Computed values

Formula, Space group, System, Functional, Remark, Result
zinc-blende GaAs, F-43m, "Mo on Ga's site, charge -1, no free-carrier scattering, 1e20 defects/cm³", PBEsol (partly with r2SCAN force constants) + T-matrix and Boltzmann transport, "the same calculation in r2SCAN missed its lab check on dopants that give free carriers; the change in the bonds probably reaches beyond the atoms calculated; from a small supercell, whose images affect the defect strongly; sensitive to a small gap between the defect's levels", ⟨τ_ph-def⁻¹⟩ at 0.5 THz (mass difference only) 0.0020 ns⁻¹; ⟨τ_ph-def⁻¹⟩ at 1 THz (mass difference only) 0.045 ns⁻¹; ⟨τ_ph-def⁻¹⟩ at 1.5 THz (mass difference only) 0.56 ns⁻¹; ⟨τ_ph-def⁻¹⟩ at 2 THz (mass difference only) 4.7 ns⁻¹; ⟨τ_ph-def⁻¹⟩ at 3 THz (mass difference only) 4.1 ns⁻¹; ⟨τ_ph-def⁻¹⟩ at 4 THz (mass difference only) 1.0 ns⁻¹
monoclinic gallium sesquioxide, -, "Se replacing O, O site (CN = 3, two octahedral Ga neighbors), charge state 0, defect density 1e20 cm^-3", PBEsol (partly with r2SCAN force constants) + T-matrix and Boltzmann transport, the same calculation in r2SCAN missed its lab check, ⟨τ_ph-def⁻¹⟩ at 1.5 THz (mass difference only) 0.45 ns⁻¹; ⟨τ_ph-def⁻¹⟩ at 2 THz (mass difference only) 2.1 ns⁻¹; ⟨τ_ph-def⁻¹⟩ at 3 THz (mass difference only) 31 ns⁻¹; ⟨τ_ph-def⁻¹⟩ at 4 THz (mass difference only) 26 ns⁻¹; ⟨τ_ph-def⁻¹⟩ at 6 THz (mass difference only) 26 ns⁻¹
3C-carborundum, F4̄3m, "Pt replacing C, neutral defects at 1e20 cm⁻³", r2SCAN + T-matrix and Boltzmann transport, this method missed its lab check, ⟨τ_ph-def⁻¹⟩ at 2 THz (mass difference only) 4.7 ns⁻¹; ⟨τ_ph-def⁻¹⟩ at 3 THz (mass difference only) 65 ns⁻¹; ⟨τ_ph-def⁻¹⟩ at 4 THz (mass difference only) 860 ns⁻¹; ⟨τ_ph-def⁻¹⟩ at 6 THz (mass difference only) 130 ns⁻¹; ⟨τ_ph-def⁻¹⟩ at 8 THz (mass difference only) 65 ns⁻¹; ⟨τ_ph-def⁻¹⟩ at 12 THz (mass difference only) 79 ns⁻¹
monoclinic HfO2, P21/c, "P on Hf's site, charge +1, P relaxed off the site, no free-carrier scattering, 1e20 defects/cm³", HSE06 (partly with r2SCAN force constants) + T-matrix and Boltzmann transport, the same calculation in r2SCAN missed its lab check on dopants that give free carriers; the host's anharmonic force constants fit less well than usual, ⟨τ_ph-def⁻¹⟩ at 1.5 THz (mass difference only) 0.68 ns⁻¹; ⟨τ_ph-def⁻¹⟩ at 2 THz (mass difference only) 2.1 ns⁻¹; ⟨τ_ph-def⁻¹⟩ at 3 THz (mass difference only) 12 ns⁻¹; ⟨τ_ph-def⁻¹⟩ at 4 THz (mass difference only) 37 ns⁻¹; ⟨τ_ph-def⁻¹⟩ at 6 THz (mass difference only) 51 ns⁻¹; ⟨τ_ph-def⁻¹⟩ at 8 THz (mass difference only) 20 ns⁻¹
wurtzite InN, P63mc, "Sn on In's site, charge +1, no free-carrier scattering, 1e20 defects/cm³", r2SCAN + T-matrix and Boltzmann transport, this method missed its lab check on dopants that give free carriers, ⟨τ_ph-def⁻¹⟩ at 0.5 THz (mass difference only) 2.3e-05 ns⁻¹; ⟨τ_ph-def⁻¹⟩ at 1 THz (mass difference only) 0.00039 ns⁻¹; ⟨τ_ph-def⁻¹⟩ at 1.5 THz (mass difference only) 0.0023 ns⁻¹; ⟨τ_ph-def⁻¹⟩ at 2 THz (mass difference only) 0.0092 ns⁻¹; ⟨τ_ph-def⁻¹⟩ at 3 THz (mass difference only) 0.10 ns⁻¹; ⟨τ_ph-def⁻¹⟩ at 4 THz (mass difference only) 0.12 ns⁻¹
diamond cubic elemental silicon, Fd3̄m, "Ru on a lattice site, neutral defects at 1e20 cm⁻³", r2SCAN + T-matrix and Boltzmann transport, this method missed its lab check, ⟨τ_ph-def⁻¹⟩ at 1 THz (mass difference only) 0.20 ns⁻¹; ⟨τ_ph-def⁻¹⟩ at 1.5 THz (mass difference only) 1.3 ns⁻¹; ⟨τ_ph-def⁻¹⟩ at 2 THz (mass difference only) 6.6 ns⁻¹; ⟨τ_ph-def⁻¹⟩ at 3 THz (mass difference only) 190 ns⁻¹; ⟨τ_ph-def⁻¹⟩ at 4 THz (mass difference only) 94 ns⁻¹; ⟨τ_ph-def⁻¹⟩ at 6 THz (mass difference only) 55 ns⁻¹
zincblende gallium monophosphide, F4̄3m, "W replacing Ga, N_defect = 1e20 cm^-3, charge state -1, free-carrier scattering omitted", PBEsol (partly with r2SCAN force constants) + T-matrix and Boltzmann transport, "the same calculation in r2SCAN missed its lab check on dopants that give free carriers; from a small supercell, whose images affect the defect strongly", ⟨τ_ph-def⁻¹⟩ at 0.5 THz (mass difference only) 0.032 ns⁻¹; ⟨τ_ph-def⁻¹⟩ at 1 THz (mass difference only) 0.78 ns⁻¹; ⟨τ_ph-def⁻¹⟩ at 1.5 THz (mass difference only) 11 ns⁻¹; ⟨τ_ph-def⁻¹⟩ at 2 THz (mass difference only) 130 ns⁻¹; ⟨τ_ph-def⁻¹⟩ at 3 THz (mass difference only) 27 ns⁻¹
cubic diindium trioxide, -, "Sc replacing In, indium site of C2 point symmetry, uncharged, [defect] = 1 × 10²⁶ m⁻³", HSE06 (partly with r2SCAN force constants) + T-matrix and Boltzmann transport, the same calculation in r2SCAN missed its lab check, ⟨τ_ph-def⁻¹⟩ at 0.5 THz (mass difference only) 0.0053 ns⁻¹; ⟨τ_ph-def⁻¹⟩ at 1 THz (mass difference only) 0.081 ns⁻¹; ⟨τ_ph-def⁻¹⟩ at 1.5 THz (mass difference only) 0.40 ns⁻¹; ⟨τ_ph-def⁻¹⟩ at 2 THz (mass difference only) 1.2 ns⁻¹; ⟨τ_ph-def⁻¹⟩ at 3 THz (mass difference only) 6.6 ns⁻¹; ⟨τ_ph-def⁻¹⟩ at 4 THz (mass difference only) 26 ns⁻¹
wurtzite GaN, P63mc, "Ag on Ga's site, charge -2, no free-carrier scattering, 1e20 defects/cm³", HSE06 (partly with r2SCAN force constants) + T-matrix and Boltzmann transport, the same calculation in r2SCAN missed its lab check on dopants that give free carriers, ⟨τ_ph-def⁻¹⟩ at 1 THz (mass difference only) 0.014 ns⁻¹; ⟨τ_ph-def⁻¹⟩ at 1.5 THz (mass difference only) 0.075 ns⁻¹; ⟨τ_ph-def⁻¹⟩ at 2 THz (mass difference only) 0.27 ns⁻¹; ⟨τ_ph-def⁻¹⟩ at 3 THz (mass difference only) 2.3 ns⁻¹; ⟨τ_ph-def⁻¹⟩ at 4 THz (mass difference only) 20 ns⁻¹; ⟨τ_ph-def⁻¹⟩ at 6 THz (mass difference only) 18 ns⁻¹
wurtzite zinc monoxide, P6₃mc, "Cd replacing Zn, neutral defects at 1e20 cm⁻³", PBEsol (partly with r2SCAN force constants) + T-matrix and Boltzmann transport, the same calculation in r2SCAN missed its lab check; the longest shear waves are probably too slow, ⟨τ_ph-def⁻¹⟩ at 0.5 THz (mass difference only) 0.0068 ns⁻¹; ⟨τ_ph-def⁻¹⟩ at 1 THz (mass difference only) 0.12 ns⁻¹
cassiterite (tin(IV) oxide), -, "Pt replacing Sn, neutral defects at 1e20 cm⁻³", PBEsol (partly with r2SCAN force constants) + T-matrix and Boltzmann transport, the same calculation in r2SCAN missed its lab check, ⟨τ_ph-def⁻¹⟩ at 1.5 THz (mass difference only) 0.55 ns⁻¹; ⟨τ_ph-def⁻¹⟩ at 2 THz (mass difference only) 2.9 ns⁻¹; ⟨τ_ph-def⁻¹⟩ at 3 THz (mass difference only) 29 ns⁻¹; ⟨τ_ph-def⁻¹⟩ at 4 THz (mass difference only) 17 ns⁻¹; ⟨τ_ph-def⁻¹⟩ at 6 THz (mass difference only) 10 ns⁻¹; ⟨τ_ph-def⁻¹⟩ at 8 THz (mass difference only) 18 ns⁻¹
zincblende indium monophosphide, -, "Sc replacing In, neutral defects at 1e20 cm⁻³", PBEsol (partly with r2SCAN force constants) + T-matrix and Boltzmann transport, the same calculation in r2SCAN missed its lab check, ⟨τ_ph-def⁻¹⟩ at 0.5 THz (mass difference only) 0.021 ns⁻¹; ⟨τ_ph-def⁻¹⟩ at 1 THz (mass difference only) 0.42 ns⁻¹; ⟨τ_ph-def⁻¹⟩ at 1.5 THz (mass difference only) 3.6 ns⁻¹; ⟨τ_ph-def⁻¹⟩ at 2 THz (mass difference only) 23 ns⁻¹; ⟨τ_ph-def⁻¹⟩ at 3 THz (mass difference only) 36 ns⁻¹
cubic boron monoarsenide, F4̄3m, "N replacing As, defect charge -1, spin moment 1 μ_B, off-site N configuration, n_def = 1×10²⁰ cm⁻³, scattering by free carriers excluded", PBEsol (partly with r2SCAN force constants) + T-matrix and Boltzmann transport, "the same calculation in r2SCAN missed its lab check on dopants that give free carriers; leaves out scattering by the defect's spin or reorientation; from a small supercell, whose images affect the defect strongly", ⟨τ_ph-def⁻¹⟩ at 1.5 THz (mass difference only) 0.15 ns⁻¹; ⟨τ_ph-def⁻¹⟩ at 2 THz (mass difference only) 0.47 ns⁻¹; ⟨τ_ph-def⁻¹⟩ at 3 THz (mass difference only) 2.3 ns⁻¹; ⟨τ_ph-def⁻¹⟩ at 4 THz (mass difference only) 8.6 ns⁻¹; ⟨τ_ph-def⁻¹⟩ at 6 THz (mass difference only) 48 ns⁻¹; ⟨τ_ph-def⁻¹⟩ at 8 THz (mass difference only) 52 ns⁻¹
wurtzite aluminium nitride, P6₃mc, "O replacing N, charge state -1, off-center O, free-carrier scattering neglected, defect concentration 1×10²⁰ cm⁻³", r2SCAN + T-matrix and Boltzmann transport, this method missed its lab check on dopants that give free carriers, ⟨τ_ph-def⁻¹⟩ at 2 THz (mass difference only) 0.00060 ns⁻¹; ⟨τ_ph-def⁻¹⟩ at 3 THz (mass difference only) 0.0031 ns⁻¹; ⟨τ_ph-def⁻¹⟩ at 4 THz (mass difference only) 0.0098 ns⁻¹; ⟨τ_ph-def⁻¹⟩ at 6 THz (mass difference only) 0.057 ns⁻¹; ⟨τ_ph-def⁻¹⟩ at 8 THz (mass difference only) 0.28 ns⁻¹; ⟨τ_ph-def⁻¹⟩ at 12 THz (mass difference only) 0.17 ns⁻¹
cubic BN (boron nitride), F4̄3m, "O replacing N, N_defect = 1e20 cm^-3, charge state +1, free-carrier scattering omitted", HSE06 (partly with r2SCAN force constants) + T-matrix and Boltzmann transport, the same calculation in r2SCAN missed its lab check on dopants that give free carriers, ⟨τ_ph-def⁻¹⟩ at 3 THz (mass difference only) 0.00054 ns⁻¹; ⟨τ_ph-def⁻¹⟩ at 4 THz (mass difference only) 0.0017 ns⁻¹; ⟨τ_ph-def⁻¹⟩ at 6 THz (mass difference only) 0.0094 ns⁻¹; ⟨τ_ph-def⁻¹⟩ at 8 THz (mass difference only) 0.033 ns⁻¹; ⟨τ_ph-def⁻¹⟩ at 12 THz (mass difference only) 0.23 ns⁻¹; ⟨τ_ph-def⁻¹⟩ at 16 THz (mass difference only) 1.2 ns⁻¹
rhombohedral ZnInGaO₄ (IGZO), R3m, "P replacing O, 1 × 10²⁰ cm⁻³ defects in charge state +1, phosphorus relaxed away from the oxygen site surrounded by 3 Ga and 1 Zn, ordered structural model, phonon scattering by carriers ignored", HSE06 (partly with r2SCAN force constants) + T-matrix and Boltzmann transport, "the same calculation in r2SCAN missed its lab check on dopants that give free carriers; the real, disordered material conducts heat much less well", ⟨τ_ph-def⁻¹⟩ at 0.5 THz (mass difference only) 0.00024 ns⁻¹; ⟨τ_ph-def⁻¹⟩ at 1 THz (mass difference only) 0.0038 ns⁻¹; ⟨τ_ph-def⁻¹⟩ at 1.5 THz (mass difference only) 0.019 ns⁻¹; ⟨τ_ph-def⁻¹⟩ at 2 THz (mass difference only) 0.053 ns⁻¹; ⟨τ_ph-def⁻¹⟩ at 3 THz (mass difference only) 0.33 ns⁻¹; ⟨τ_ph-def⁻¹⟩ at 4 THz (mass difference only) 0.95 ns⁻¹
alpha-aluminum(III) oxide, R3̄c, "Ge replacing Al, N_defect = 1e20 cm^-3, charge state +1, free-carrier scattering omitted", HSE06 (partly with r2SCAN force constants) + T-matrix and Boltzmann transport, the same calculation in r2SCAN missed its lab check on dopants that give free carriers, ⟨τ_ph-def⁻¹⟩ at 2 THz (mass difference only) 0.25 ns⁻¹; ⟨τ_ph-def⁻¹⟩ at 3 THz (mass difference only) 1.7 ns⁻¹; ⟨τ_ph-def⁻¹⟩ at 4 THz (mass difference only) 8.5 ns⁻¹; ⟨τ_ph-def⁻¹⟩ at 6 THz (mass difference only) 140 ns⁻¹; ⟨τ_ph-def⁻¹⟩ at 8 THz (mass difference only) 84 ns⁻¹; ⟨τ_ph-def⁻¹⟩ at 12 THz (mass difference only) 38 ns⁻¹
rocksalt magnesium monoxide, -, "Mn replacing Mg, 1 × 10^20 defects per cm^3, each with charge +2 and 3 unpaired electrons, no phonon scattering by free carriers", PBEsol (partly with r2SCAN force constants) + T-matrix and Boltzmann transport, the same calculation in r2SCAN missed its lab check on dopants that give free carriers; leaves out scattering by the defect's spin or reorientation, ⟨τ_ph-def⁻¹⟩ at 2 THz (mass difference only) 0.19 ns⁻¹; ⟨τ_ph-def⁻¹⟩ at 3 THz (mass difference only) 1.3 ns⁻¹; ⟨τ_ph-def⁻¹⟩ at 4 THz (mass difference only) 6.5 ns⁻¹; ⟨τ_ph-def⁻¹⟩ at 6 THz (mass difference only) 120 ns⁻¹; ⟨τ_ph-def⁻¹⟩ at 8 THz (mass difference only) 36 ns⁻¹; ⟨τ_ph-def⁻¹⟩ at 12 THz (mass difference only) 17 ns⁻¹
cubic C (carbon), Fd3̄m, "Ca on a lattice site, q = -1, S = 1/2, n_def = 1 × 10²⁰ cm⁻³, no scattering by free electrons or holes", HSE06 (partly with r2SCAN force constants) + T-matrix and Boltzmann transport, "the same calculation in r2SCAN missed its lab check on dopants that give free carriers; leaves out scattering by the defect's spin or reorientation; from a small supercell, whose images affect the defect strongly", ⟨τ_ph-def⁻¹⟩ at 4 THz (mass difference only) 0.25 ns⁻¹; ⟨τ_ph-def⁻¹⟩ at 6 THz (mass difference only) 1.6 ns⁻¹; ⟨τ_ph-def⁻¹⟩ at 8 THz (mass difference only) 7.5 ns⁻¹; ⟨τ_ph-def⁻¹⟩ at 12 THz (mass difference only) 140 ns⁻¹; ⟨τ_ph-def⁻¹⟩ at 16 THz (mass difference only) 130 ns⁻¹; ⟨τ_ph-def⁻¹⟩ at 24 THz (mass difference only) 69 ns⁻¹
diamond-cubic germanium, Fd3̄m, "P on a lattice site, N_defect = 1e20 cm^-3, charge state +1, free-carrier scattering omitted", PBEsol (partly with r2SCAN force constants) + T-matrix and Boltzmann transport, the same calculation in r2SCAN missed its lab check on dopants that give free carriers; the host's gap nearly or wholly closes in this functional, ⟨τ_ph-def⁻¹⟩ at 0.5 THz (mass difference only) 0.0045 ns⁻¹; ⟨τ_ph-def⁻¹⟩ at 1 THz (mass difference only) 0.078 ns⁻¹; ⟨τ_ph-def⁻¹⟩ at 1.5 THz (mass difference only) 0.57 ns⁻¹; ⟨τ_ph-def⁻¹⟩ at 2 THz (mass difference only) 3.7 ns⁻¹; ⟨τ_ph-def⁻¹⟩ at 3 THz (mass difference only) 16 ns⁻¹; ⟨τ_ph-def⁻¹⟩ at 4 THz (mass difference only) 3.5 ns⁻¹
zincblende zinc monoselenide, -, "Be replacing Zn, neutral defects at 1e20 cm⁻³", PBEsol (partly with r2SCAN force constants) + T-matrix and Boltzmann transport, the same calculation in r2SCAN missed its lab check; a lower structure may have been missed; this charge state may not be the stable one, ⟨τ_ph-def⁻¹⟩ at 0.5 THz (mass difference only) 0.014 ns⁻¹; ⟨τ_ph-def⁻¹⟩ at 1 THz (mass difference only) 0.28 ns⁻¹; ⟨τ_ph-def⁻¹⟩ at 1.5 THz (mass difference only) 2.2 ns⁻¹; ⟨τ_ph-def⁻¹⟩ at 2 THz (mass difference only) 13 ns⁻¹; ⟨τ_ph-def⁻¹⟩ at 3 THz (mass difference only) 51 ns⁻¹
zincblende boron monophosphide, -, "Co replacing B, q = +1, S = 1/2, n_def = 1 × 10²⁰ cm⁻³, no scattering by free electrons or holes", HSE06 (partly with r2SCAN force constants) + T-matrix and Boltzmann transport, "the same calculation in r2SCAN missed its lab check on dopants that give free carriers; leaves out scattering by the defect's spin or reorientation; rough, as its spin state depends on the k-points", ⟨τ_ph-def⁻¹⟩ at 1.5 THz (mass difference only) 0.088 ns⁻¹; ⟨τ_ph-def⁻¹⟩ at 2 THz (mass difference only) 0.30 ns⁻¹; ⟨τ_ph-def⁻¹⟩ at 3 THz (mass difference only) 2.0 ns⁻¹; ⟨τ_ph-def⁻¹⟩ at 4 THz (mass difference only) 10 ns⁻¹; ⟨τ_ph-def⁻¹⟩ at 6 THz (mass difference only) 180 ns⁻¹; ⟨τ_ph-def⁻¹⟩ at 8 THz (mass difference only) 84 ns⁻¹
zinc-blende AlP, F-43m, "As on Al's site, charge +2, no free-carrier scattering, 1e20 defects/cm³", HSE06 (partly with r2SCAN force constants) + T-matrix and Boltzmann transport, the same calculation in r2SCAN missed its lab check on dopants that give free carriers, ⟨τ_ph-def⁻¹⟩ at 1 THz (mass difference only) 0.12 ns⁻¹; ⟨τ_ph-def⁻¹⟩ at 1.5 THz (mass difference only) 0.79 ns⁻¹; ⟨τ_ph-def⁻¹⟩ at 2 THz (mass difference only) 3.8 ns⁻¹; ⟨τ_ph-def⁻¹⟩ at 3 THz (mass difference only) 84 ns⁻¹; ⟨τ_ph-def⁻¹⟩ at 4 THz (mass difference only) 69 ns⁻¹; ⟨τ_ph-def⁻¹⟩ at 6 THz (mass difference only) 39 ns⁻¹
β-trisilicon tetranitride, -, "Ca replacing Si, N_defect = 1e20 cm^-3, charge state -2, free-carrier scattering omitted", r2SCAN + T-matrix and Boltzmann transport, this method missed its lab check on dopants that give free carriers; this method makes the pure crystal's conductivity far too high, ⟨τ_ph-def⁻¹⟩ at 2 THz (mass difference only) 0.024 ns⁻¹; ⟨τ_ph-def⁻¹⟩ at 3 THz (mass difference only) 0.17 ns⁻¹; ⟨τ_ph-def⁻¹⟩ at 4 THz (mass difference only) 0.46 ns⁻¹; ⟨τ_ph-def⁻¹⟩ at 6 THz (mass difference only) 3.8 ns⁻¹; ⟨τ_ph-def⁻¹⟩ at 8 THz (mass difference only) 11 ns⁻¹; ⟨τ_ph-def⁻¹⟩ at 12 THz (mass difference only) 11 ns⁻¹
zinc-blende InAs, F-43m, "F on As's site, neutral, F relaxed off the site, like an interstitial beside a vacancy, 1e20 defects/cm³", r2SCAN + T-matrix and Boltzmann transport, "this method missed its lab check; the host's gap nearly or wholly closes in this functional; rough, as a distortion around the defect is nearly unstable", ⟨τ_ph-def⁻¹⟩ at 0.5 THz (mass difference only) 0.014 ns⁻¹; ⟨τ_ph-def⁻¹⟩ at 1 THz (mass difference only) 0.31 ns⁻¹; ⟨τ_ph-def⁻¹⟩ at 1.5 THz (mass difference only) 3.5 ns⁻¹; ⟨τ_ph-def⁻¹⟩ at 2 THz (mass difference only) 6.5 ns⁻¹